Calculated properties

compound & space group & system & method & remark & conduction band minimum below the vacuum level [eV] & measured \\
\hline
CdZnTe2 & - & (11-20) film, about 9 Å thick ({110} on the underlying cubic axes), with S for the outermost Te & PBE & - & 3.99 & - \\
trigonal Al1 B2 P3(11-20) surface & P3m1 & 8.5 Å film & RPBE & - & 4.46 & - \\
Pb2SSe & P4/mmm & (110) surface, 12.0 Å film & PBEsol & - & 3.45 & - \\
HgZnTe2 & R3m & (11-20) surface, 6.7 Å film & r²SCAN & - & 3.90 & - \\
rhombohedral Al2 C1 S1(11-20) surface & R3m & 6.9 Å film & PBE & - & 3.71 & - \\
ordered CrI0.5Br2.5 & - & isolated sheet & PBEsol & doubtful & 4.63 & - \\
trigonal ordered In0.25Ga0.5Al0.25Sb(11-20) surface & P3m1 & 4.4 Å film & PBEsol & - & 3.84 & - \\
trigonal Ge3 S1 Se1 Te1(11-20) surface & P3m1 & 9.9 Å film & WC & - & 4.04 & - \\
Al1 P1 & - & isolated sheet & PBEsol & - & 3.13 & - \\
barite-type KO4Cl(001) surface & - & 10.9 Å film & PBEsol & - & 1.75 & - \\
hexagonal In1 Te1 & P-6m2 & isolated sheet, 1 layer & PBEsol & - & 3.95 & - \\
monoclinic ordered Sb2Se0.5S0.5Te2 & Pm & isolated sheet, 1 layer & optB88-vdW & doubtful & 4.64 & - \\
beta-Ge3N4 & P63/m & (0001) surface, 7.7 Å film & PBEsol+D3 & - & 5.12 & - \\
hexagonal Cu1 H1(10-10) surface & P6_3mc & 9.8 Å film & PBE & - & 3.80 & - \\
ZrO2 & - & (010) film, about 10 Å thick, with S for the outermost O & LDA & - & 5.13 & - \\
tetragonal S1 Zn1(001) surface & P4_2/mnm & 3.8 Å film & r²SCAN & - & 2.98 & S1 Zn1 (zincblende, F-43m): electron affinity 3.9 eV \\
rhombohedral Al1 O3 Sc1(11-20) surface & R-3 & 7.5 Å film & r²SCAN & - & 2.63 & - \\
ordered MoS1.5Te0.25Se0.25 & - & isolated sheet & PBEsol & doubtful & 4.44 & - \\
orthorhombic ordered Ge0.5Sn0.5S0.5Te0.5 & Amm2 & isolated sheet, 2 layers & rev-vdW-DF2 & doubtful & 4.39 & - \\
Pb3S2Se & I4/mmm & (110) surface, 6.0 Å film & PBEsol & - & 3.01 & - \\
rock-salt LiCl(001) surface & - & 10.2 Å film & PBE & - & 1.15 & - \\
monoclinic Pt1 S2 Se2 Sn1 & Pm & isolated sheet, 3 layers & r²SCAN & doubtful & 5.48 & - \\
monoclinic ordered Ge0.75Si0.25(100) surface & C2/m & 6.5 Å film, hydrogen-capped & vdW-DF & - & 3.60 & - \\
ordered Sn0.5Ge1.5PbSe3 & - & isolated sheet & HSE06 & doubtful & 3.57 & - \\
monoclinic ordered Ga0.75Al0.25As0.5P0.5(010) surface & Cm & 5.9 Å film & HSE06@PBE & - & 4.69 & - \\
alpha-quartz SiO2 & P3121 & (0001) surface, 7.4 Å film & HSE06@PBE & - & 4.53 & SiO2 (amorphous): electron affinity 0.9 eV (300 K, approximate) \\
orthorhombic Al1 As2 In2 Sb1(100) surface & Imm2 & 4.4 Å film & PBE+D3 & - & 3.73 & - \\
theta-Al2O3 & C2/m & (100) surface, 11.6 Å film & PBEsol & - & 2.82 & Al2O3 (phase not stated): electron affinity 1 eV \\
rhombohedral Rh2 S3(0001) surface & R-3c & 7.9 Å film & PBE & - & 4.90 & - \\
TlSe-type InTlTe2(101) surface & - & 5.4 Å film & optB88-vdW & doubtful: the cells may differ in a second way, such as a distortion that only some of them made, so their differences needn't come from the stated change & 3.62 & - \\
orthorhombic Ga1 In2 Sb3(010) surface & Imm2 & 6.8 Å film & r²SCAN & - & 4.45 & - \\
tetragonal ordered Mg0.75Zn0.25S(110) surface & P4/mmm & 12.7 Å film & RPBE & - & 3.33 & - \\